Ga2O3 with an amorphous structure, Ga atom (bonded to 4 O at 1.85 to 1.87 Å), non-defective cell, melt-quench realization 8 by DFT-r2SCAN (remark: such values missed their lab check; a learned potential made the glass) → nuclear quadrupole coupling constant C_Q of ⁷¹Ga 12.6 MHz, EFG asymmetry parameter η 0.84
a-InGaZnO (In:Ga:Zn = 1:4:1), Ga atom (bonded to 4 O; 3.55 Å from the defect) at an O vacancy holding two H (charge +2; as one H on metal and a hydroxyl; the missing O was bonded to 1 In, 1 Ga and 2 Zn; nearest metals Zn at 1.9 Å, Zn at 2.0 Å, Ga at 2.2 Å, In at 2.4 Å and Ga at 3.5 Å) by HSE06 on r2SCAN geometries (remark: such values missed their lab check; a learned potential made the glass; the structure isn't a minimum in HSE06) → nuclear quadrupole coupling constant C_Q of ⁷¹Ga 25.4 MHz